| Compound | Case | Functional | Remark | Result |
|---|---|---|---|---|
| cleavage of the Ta–O bond by aqueous F⁻ in the TaO(OH)₂-OTaO(OH)₂ cluster model of Ta₂O₅ | plus 6 explicit H2O, etchant conc. 1 M, route beginning with attachment of the incoming group to the metal | LC-ωPBE-D3(BJ)/SMD//B3LYP-D4 | this method missed its lab check; the change with temperature is unreliable; the metal has fewer neighbors than in many solids, so may react far more easily than its film; the metal may hold too few waters; ωB97M-V's barriers on metals are below measured ones; forms with a further bridge, which can be much lower, were left out | log10 of the Eyring rate per bond in s⁻¹ (80 °C, 1 mol/L of etchant) 4.6 |
| aqueous reaction in which the HO₂⁻ anion oxidizes the silicon–germanium bond of the SiGe model cluster SiH₂(GeH₃)-GeH₃ | reactants plus 6 explicit H2O, etchant conc. 1 M, multistep oxidative route | PBE0-D3(BJ)/SMD//B3LYP-D4 | this method missed its lab check; the change with temperature is unreliable; ωB97M-V's barriers for Ge and SiGe are far above those from measured etch rates | log10 of the Eyring rate per bond in s⁻¹ (80 °C, 1 mol/L of etchant) 3.7 |
| the aqueous cleavage of the Hf-O bond of HfF3-OHf(OH)3 (a cluster model of HfO2) by acid hydrolysis with H3O⁺ | 3 further explicit waters, etchant at 1 mol/L, hydrolysis | ωB97M-V/C-PCM//B3LYP-D4 | this method missed its lab check; the change with temperature is unreliable; the metal has fewer neighbors than in many solids, so may react far more easily than its film; the metal may hold too few waters; ωB97M-V's barriers on metals are below measured ones; forms with a further bridge, which can be much lower, were left out | log10 of the Eyring rate per bond in s⁻¹ (80 °C, 1 mol/L of etchant) 1.1; log10 of the Eyring rate per bond in s⁻¹ (160 °C, 1 mol/L of etchant) 3.3 |
| breaking of the silicon–silicon bond in SiH₃-SiH₃ (a molecular model of silicon) by the OH⁻ ion in water | explicit solvation by 4 further H2O, 1 mol dm⁻³ etchant, by an associative mechanism | ωB97M-V/C-PCM//B3LYP-D4 | this method missed its lab check; the change with temperature is unreliable | log10 of the Eyring rate per bond in s⁻¹ (80 °C, 1 mol/L of etchant) 5.5 |
| the aqueous cleavage of the Si-Si bond of Si(SiH3)F2-SiH3 (a cluster model of silicon) by F⁻ | 4 further explicit waters, etchant at 1 mol/L, associative path | ωB97M-V/C-PCM//B3LYP-D4 | this method missed its lab check; the change with temperature is unreliable | log10 of the Eyring rate per bond in s⁻¹ (80 °C, 1 mol/L of etchant) 4.2 |
| the aqueous cleavage of the In-P bond of In(OH)2(H2O)-PH2 (a cluster model of InP) by acid hydrolysis with H3O⁺ | 2 further explicit waters, etchant at 1 mol/L, hydrolysis | DLPNO-CCSD(T)/CBS//B3LYP-D4 plus ωB97M-V/SMD solvation | this method missed its lab check; the change with temperature is unreliable; the metal has fewer neighbors than in many solids, so may react far more easily than its film; the metal may hold too few waters; ωB97M-V's barriers on metals are below measured ones | log10 of the Eyring rate per bond in s⁻¹ (80 °C, 1 mol/L of etchant) -0.5; log10 of the Eyring rate per bond in s⁻¹ (160 °C, 1 mol/L of etchant) 1.9 |
| the aqueous cleavage of the Ge-O bond of Ge(GeH3)3-OH (a cluster model of germanium) by H3PO4 | 3 further explicit waters, etchant at 1 mol/L, associative path | LC-ωPBE-D3(BJ)/SMD//B3LYP-D4 | this method missed its lab check; rough, as its top isn't a saddle | log10 of the Eyring rate per bond in s⁻¹ (25 °C, 1 mol/L of etchant) 4.8 |
| aqueous cleavage of the Si-Si bond of SiH₃-SiH₃ (a cluster model of silicon) by F⁻ | explicit solvation by 4 further H2O, 1 mol dm⁻³ etchant, by an associative mechanism | PBE0-D3(BJ)/SMD//B3LYP-D4 | this method missed its lab check; the change with temperature is unreliable; rough, as its top isn't a saddle | log10 of the Eyring rate per bond in s⁻¹ (80 °C, 1 mol/L of etchant) -1.9 |
| Si(OH)F₂–OSiH₃ + H₃O⁺(aq) (Si–O acid hydrolysis, SiO₂ cluster model) | etchant at 1 mol/L, no additional explicit waters, associative path | LC-ωPBE-D3(BJ)/SMD//B3LYP-D4 | this method missed its lab check; the change with temperature is unreliable; with so few waters the barrier may be far off | log10 of the Eyring rate per bond in s⁻¹ (80 °C, 1 mol/L of etchant) -2.7; log10 of the Eyring rate per bond in s⁻¹ (160 °C, 1 mol/L of etchant) -0.9 |
| aqueous reaction between the OH⁻ anion and Si(OH)₃-F that breaks the Si–F bond | explicit solvation by 4 further H2O, 1 mol dm⁻³ etchant, by an associative mechanism | DLPNO-CCSD(T)/CBS//B3LYP-D4 plus ωB97M-V/SMD solvation | this method missed its lab check; the change with temperature is unreliable | log10 of the Eyring rate per bond in s⁻¹ (80 °C, 1 mol/L of etchant) 5.7 |
| oxidation of the Si–H bond in the silicon cluster model Si(SiH₃)₃–H by HO₂⁻ in aqueous solution | multistep oxidation, 1 extra explicit water, 1 M etchant | PBE0-D3(BJ)/SMD//B3LYP-D4 | this method missed its lab check; the change with temperature is unreliable; with so few waters the barrier may be far off | log10 of the Eyring rate per bond in s⁻¹ (80 °C, 1 mol/L of etchant) 1.5 |
| the aqueous cleavage of the Hf-N bond of Hf(OH)3-NHHf(OH)3 (a cluster model of the oxidised surface of a nitride of Hf) by OH⁻ | 3 further explicit waters, etchant at 1 mol/L, hydrolysis | r2SCAN-D4/SMD//B3LYP-D4 | this method missed its lab check; the change with temperature is unreliable; the metal has fewer neighbors than in many solids, so may react far more easily than its film; the metal may hold too few waters; ωB97M-V's barriers on metals are below measured ones; forms with a further bridge, which can be much lower, were left out | log10 of the Eyring rate per bond in s⁻¹ (80 °C, 1 mol/L of etchant) 5.1 |
| the aqueous oxidation of the Si-Ge bond of Si(GeH3)(OH)2-GeH3 (a cluster model of SiGe) by HO2⁻ | no further explicit waters, etchant at 1 mol/L, multistep oxidation | PBE0-D3(BJ)/SMD//B3LYP-D4 | this method missed its lab check; the change with temperature is unreliable; with so few waters the barrier may be far off; ωB97M-V's barriers for Ge and SiGe are far above those from measured etch rates | log10 of the Eyring rate per bond in s⁻¹ (80 °C, 1 mol/L of etchant) 6.9 |
| hydrolytic cleavage of the germanium–oxygen bond of the GeO₂ model compound Ge(OGeH₃)₂(OH)-OGeH₃ by H2O in an aqueous medium | extra explicit H2O: 3, medium: pure water, mechanism: associative | PBE0-D3(BJ)/SMD//B3LYP-D4 | this method missed its lab check; the change with temperature is unreliable | log10 of the Eyring rate per bond in s⁻¹ (80 °C, in pure water) 1.7; log10 of the Eyring rate per bond in s⁻¹ (160 °C, in pure water) 2.0 |
| aqueous oxidation of the Ge-Si bond of Ge(OH)-Si at a corner of a ten-atom cage cut from silicon and capped with H, as on a (111) face, with Si elsewhere (a cluster model of SiGe) by peracetic acid | reactants plus 3 explicit H2O, etchant conc. 1 M, multistep oxidative route | LC-ωPBE-D3(BJ)/SMD//B3LYP-D4 | this method missed its lab check; the change with temperature is unreliable; ωB97M-V's barriers for Ge and SiGe are far above those from measured etch rates | log10 of the Eyring rate per bond in s⁻¹ (80 °C, 1 mol/L of etchant) -3.3 |
| Si–O bond scission in Si(OSiH₃)₂(CH₃)–OSiH₃ (low-k SiCOH cluster model) by HF together with H₃O⁺ in water | associative mechanism, 3 additional explicit waters, preformed etchant complex at 1 mol/L | ωB97M-V/C-PCM//B3LYP-D4 | this method missed its lab check; the change with temperature is unreliable | log10 of the Eyring rate per bond in s⁻¹ (80 °C, 1 mol/L of preassociated etchant) -3.7 |